Computed values

bare (111) face of copper, hexanethiol adsorbed, surface cell area 0.88 nm²
functional: r²SCAN+rVV10
remark: crowded by its periodic images
minimum interatomic distance between S of the adsorbed molecule and Cu of the substrate surface: 2.31 Å
net QTAIM (Bader) charge of the adsorbed species: 0.02 e